{"formula": "Ba4Zr27InPb4", "sg": "Cmm2", "xc": "r²SCAN", "bulk modulus [GPa]": 40}
{"formula": "Be8Ge7AsP16", "sg": "P-4", "xc": "r2SCANh", "net magnetization [μB/atom]": 0.00}
{"formula": "Pd2IrO6", "sg": "P42/mnm", "xc": "GGA-PBEsol", "atomic volume [Å³/atom]": 10.7}
{"formula": "ThAl2", "sg": "P6/mmm", "case": "(10-12) surface", "xc": "r²SCAN", "vacuum work function [eV]": 3.55}
{"formula": "Mg2Cd15Al2Si6O32", "sg": "P-1", "xc": "r²SCAN", "E_form [eV atom⁻¹]": -2.11}
{"formula": "Cs9Na3Mn2W4O24", "sg": "P-3m1", "xc": "a learned potential, on a structure that the potential relaxed and DFT didn't", "MLIP-relaxed volume (no DFT relaxation) [Å³/atom]": 19.58, "MLIP formation energy (MLIP-relaxed structure, no DFT relaxation) [eV atom⁻¹]": -2.133, "MLIP energy above competing phases (MLIP-relaxed structure, no DFT relaxation) [meV atom⁻¹]": 11}
{"formula": "PdZrTe", "sg": "P4/nmm", "xc": "r²SCAN", "E_form [eV atom⁻¹]": -0.79}
{"formula": "AcTeF", "sg": "P63/mmc", "xc": "r²SCAN", "E_form [eV atom⁻¹]": -3.15}
{"formula": "Ti5Re3Ru", "sg": "I4mm", "xc": "r²SCAN", "remark": "the magnetic order is undecided", "maximum local moment m_max [μ_B]": 0.53, "magnetic polarization J [T]": 0.11, "absolute DOS spin polarization at E_F [%]": 8, "ferromagnetic stabilization energy relative to the lowest competing magnetic order [meV per magnetic atom]": 1}
{"formula": "(31-2) NaTi2Ta2N5 surface", "sg": "C2/m", "xc": "GGA-PBEsol", "vacuum work function [eV]": 2.65}
{"formula": "KTl3Zn2B4O10", "sg": "P-1", "xc": "Slack's formula on r2SCAN's elastic constants", "phonon thermal conductivity at T = 300 K (Slack model) [W/(m K)]": 0.1}
{"formula": "NaBa2La2Zn12", "sg": "I4/mmm", "xc": "r2SCAN+rVV10", "E_form [eV atom⁻¹]": -0.28}